First-principles data

SrYF5 (C2/c), Cl_F (2-fold site), 1 out of 20
functional: HSE06
theoretical widest gap near the Fermi level: 8.304 eV
theoretical gap between filled and empty levels: 8.304 eV

tin disulfide (SnS2) (R-3m), Rh_Sn (site 2 of 2), 1 out of 12
functional: TM
theoretical widest gap near the Fermi level: 0.992 eV
theoretical gap between filled and empty levels: 0.000 eV
experimental value: undoped SnS2 (hexagonal, P-3m1): band gap = 2.3 eV

GeSi4 (I-4m2), As_Si (site 4 of 5), 12.5% As substitution
functional: MGGAC
theoretical widest gap near the Fermi level: 0.957 eV
theoretical gap between filled and empty levels: 0.000 eV
experimental value: Si0.8Ge0.2 (alloy, amorphous): optical gap = 1.62 eV (film, hydrogenated (a-Si1-xGex:H), glow discharge)

In5AlSb6 (P3m1), neutral Li interstitial, 36-atom cell
functional: PBE0
theoretical widest gap near the Fermi level: 0.577 eV
theoretical gap between filled and empty levels: 0.000 eV